Calculated properties

rhombohedral ScZnAlO4(11-20) surface (#160) (4.8 Å film) was studied in DFT (LDA), where its IP equals 6.0 eV.

The neutral Ge vacancy in rhombohedral Mg2GeSiO6 (#146) (40-atom cell) was studied in DFT (r2SCAN), where its calculated widest band gap in the vicinity of the Fermi level equals 3.991 eV and its calculated energy gap between occupied and unoccupied states equals 0.000 eV.

Within rev-vdW-DF2, tetragonal In3PAs2(100) surface (#119) (4.3 Å film) is found to have an IP of 5.1 eV.

The (001) surface of CoCu (P2/m) (18.2 Å film) was studied in DFT (PBE), where its mean density of states in a window of roughly ±0.2 eV centred on EF equals 0.843 states/eV per atom, its electron spin polarization in an energy window around EF equals -62.55 % and its highest spin magnetic moment among all atomic sites equals 1.675 μ_B.

Within DFT (LDA), the neutral Hf vacancy (14-fold site) in orthorhombic Hf3ZnN (#63) (30-atom cell, from the pure elements) (remark: doubtful: it includes the strain energy of another functional's geometry) is found to have an energy of formation of 3.9 eV.

The (100) surface of AgAuTe (Cmcm) (8.8 Å film) was studied in PBEsol+D3(BJ) (remark: doubtful: it includes the strain energy of another functional's geometry), where its γ_surf equals 0.5 J m-2.

Within HSEsol, cubic LiSrTiH6 (#216) is found to have a calculated widest band gap in the vicinity of the Fermi level of 2.333 eV, a calculated energy gap between occupied and unoccupied states of 0.000 eV and a highest spin magnetic moment among all atomic sites of 0.484 μ_B.

orthorhombic HfNF(100) surface (#31) (6.6 Å film) was studied in DFT (PBE), where its γ_surf equals 1.5 J m-2.